Computed values

A neutral Fe vacancy in CsFe2S3 in C2/m (24-atom cell, from the pure elements) was studied in PET-OMat-S+D3(BJ) (machine-learned potential), where its E_f equals 1.66 eV.
Within r2SCAN+rVV10, neutral antisite Co on the Ti sublattice in TiCrCo2 in P4/mmm (32-atom simulation cell, with respect to the elemental phases) (remark: doubtful) is found to have an E_f of 1.41 eV.
A neutral C interstitial in Hf5Ti2C7 in P-1 (42-atom cell, from the pure elements) was studied in LDA (remark: doubtful: it includes the strain energy of another functional's geometry), where its E_f equals 1.89 eV.
Within PBEsol, a neutral Cu vacancy in RuCuAl6 in P2/m (32-atom cell, from the pure elements) is found to have an E_f of 0.83 eV.
Within MACE-MPA-0+D3(BJ) (machine-learned potential), a neutral Sr vacancy defect in Sr2ScRuO6 in C2/m (30-atom simulation cell, with respect to the elemental phases) (remark: not the ground state) is found to have an E_f of 7.22 eV.
Within r2SCAN+rVV10, a neutral P vacancy defect (site 6 of 6) in In3AlNP3 in Cm (48-atom simulation cell, with respect to the elemental phases) (remark: doubtful: it includes the strain energy of another functional's geometry) is found to have an E_f of 2.23 eV.
Within SevenNet-l3i5 (machine-learned potential), neutral antisite P on the Al sublattice in Ti6Al2P in P-62m (54-atom simulation cell, with respect to the elemental phases) is found to have an E_f of -2.60 eV.
Within PBEsol, neutral He in an interstitial position in MnRh2TeO8 in P2/m (24-atom simulation cell, with respect to the elemental phases) (remark: doubtful) is found to have an E_f of 1.65 eV.
A neutral Sc vacancy defect (site 2 of 2) in Y2Sc2GaN5 in R3m (30-atom simulation cell, with respect to the elemental phases) was studied in PET-OMat-S+D3(BJ) (machine-learned potential), where its E_f equals 9.74 eV.
Within SevenNet-0 (machine-learned potential), neutral antisite Pd on the U sublattice in UPd2Al3 in P6/mmm (36-atom simulation cell, with respect to the elemental phases) (remark: not the ground state) is found to have an E_f of -0.07 eV.
Within r2SCAN, a neutral Se vacancy (site 4 of 4) in SnGe4SSe4 in Cm (30-atom cell, from the pure elements) (remark: doubtful: it relaxed to a cell whose proportions differ from the given one's by over 8%) is found to have an E_f of 1.92 eV.
Within vdW-DF3-opt2, a neutral Au vacancy (next to 9 Au and 1 Cu) in SrAu11Cu in P-1 (26-atom cell, from the pure elements) (remark: doubtful: it includes the strain energy of another functional's geometry) is found to have an E_f of 0.85 eV.
Neutral antisite Si on the Rh sublattice (next to 6 Rh, 2 Si and 4 Ti) in Ti2Rh5Si in Pbam (32-atom simulation cell, with respect to the elemental phases) was studied in optB88-vdW (remark: doubtful: it includes the strain energy of another functional's geometry), where its E_f equals 1.16 eV.
A neutral P vacancy (site 4 of 4) in GaAl7N4P4 in Cm (48-atom cell, from the pure elements) was studied in TM (remark: doubtful: it includes the strain energy of another functional's geometry), where its E_f equals 1.66 eV.
Within rev-vdW-DF2, neutral antisite Se on the W sublattice (site 2 of 2) in TaW2MoSe8 in Cm (24-atom simulation cell, with respect to the elemental phases) (remark: doubtful: it includes the strain energy of another functional's geometry) is found to have an E_f of 3.70 eV.
Neutral antisite Ga on the Sb sublattice (site 6 of 7) in In3Ga3AlSb7 in Cm (42-atom simulation cell, with respect to the elemental phases) was studied in N12 (remark: doubtful: it includes the strain energy of another functional's geometry), where its E_f equals 1.24 eV.
Within MACE-MPA-0 (machine-learned potential), a neutral Hf vacancy (site 2 of 2) in YHf3N4 in P63/mmc (48-atom cell, from the pure elements) is found to have an E_f of 3.08 eV.
A neutral Te interstitial in Nb3WSeTe7 in Cm (36-atom cell, from the pure elements) was studied in MACE-MPA-0 (machine-learned potential) (remark: doubtful: it includes the strain energy of another functional's geometry), where its E_f equals 1.84 eV.
Within vdW-DF2, a neutral Li interstitial in Ba3Ti2MnO9 in P-3m1 (45-atom cell, from the pure elements) (remark: doubtful: it includes the strain energy of another functional's geometry) is found to have an E_f of 1.06 eV.
A neutral Ni-on-Au antisite (12-fold site) in Ni3Au4 in I4/mmm (35-atom cell, Ni-rich) was studied in PBEsol, where its E_f equals 0.53 eV.
Neutral interstitial Ni in Co5NiSe8 in I-4m2 (28-atom simulation cell, with respect to the elemental phases) was studied in LDA (remark: doubtful: it includes the strain energy of another functional's geometry), where its E_f equals 0.06 eV.
A neutral Mg vacancy defect (next to 4 S) in Mg3Cd3S5Te in Cm (36-atom simulation cell, with respect to the elemental phases) was studied in PBEsol, where its E_f equals 5.33 eV.
Within PBEsol, a neutral La vacancy defect (next to 4 Cu and 3 Ir) in La4Ir3Cu in Pmm2 (32-atom simulation cell, with respect to the elemental phases) is found to have an E_f of 3.24 eV.
A neutral Te-on-S antisite (next to 3 Hf) in Hf2ZrS4Te2 in P-3m1 (36-atom cell, from the pure elements) was studied in rVV10, where its E_f equals 1.61 eV.